DFT results

formula	theory	ΔE of the hop [eV]
O migration along Si³⁺–AlH–Ge (AlH substituting for O and Ge for Si⁴⁺) in model A of the Si(110)/SiO2 interface (crossing 13, Si–O–Si angle 142°)	HSE06	7.36
As migration path Si(0)-Si(+2)-O at the SiO2-on-Si(111) interface (model A, entry 8, Si-Si spacing 2.41 Å, Si-O-Si angle 130 deg)	HSE06 (CP2K, on relaxed structures, arrangements: 3, spin orbit: False)	1.09
Si diffusion hop via O-Si⁴⁺-NH, with NH on the O site, in SiO2/Si(001) interface model A (around site 19, ∠Si-O-Si = 144° and 155°)	r2SCAN (CP2K, relaxed, force limit: 0.025)	0.770
boron diffusion via Si⁰-Si³⁺-O in Si(110)/SiO2 interface model E (entry 6, d(Si-Si) = 2.39 Å, ∠Si-O-Si = 125°) with a net charge of +1	r2SCAN (CP2K, relaxed, mesh: 1)	-0.360
O hopping along Si⁰-Si²⁺-O at a Si(001)/SiO2 interface, model B (entry 30: Si-Si 2.37 Å, Si-O-Si 143°) at +3.0% strain	HSE06	5.46
sulfur migrating over Si³⁺–O–Si⁴⁺ bridge no. 45 (Si–O–Si = 151°) in Si(111)/SiO2 interface model E	HSE06 (VASP, on relaxed structures, arrangements: 3)	0.580
Si diffusion at the SiO2/Si(001) interface via the O–Si⁴⁺–O path (model A, hop around site 16, ∠Si–O–Si = 140° and 162°)	HSE06 (VASP, on relaxed structures, force limit: 0.015)	1.15
P diffusion via the O–Si⁴⁺–(CH2)_O path at the Si(001)/SiO2 interface (model A, site 28, ∠Si–O–Si = 148°, 148°)	HSE06	-0.960
B hopping along Si⁰-Si³⁺-S(for O) at a Si(110)/SiO2 interface, model A (entry 1: Si-Si 2.33 Å, Si-O-Si 125°) at -3.0% strain with charge +1	r2SCAN (VASP, on a learned potential's structure)	0.03
phosphorus jump along Si(IV)-O-Si(IV) in amorphous SiO2 model A (across bridge 28, Si-O-Si bond angle of 140°)	r2SCAN (VASP, relaxed, arrangements: 3, force limit: 0.01)	0.210
sodium diffusing along the Si²⁺-O-Si²⁺ bridge (site 15, bond angle 143°) in model B of the SiO2/Si(001) interface with a net charge of +1	HSE06 (CP2K, on a learned potential's structure)	-0.01
antimony diffusing across site 5 along the 132° Si³⁺-O-Si⁴⁺ bridge at the SiO2/Si(110) interface (model C)	r2SCAN (VASP, relaxed, arrangements: 3)	0.130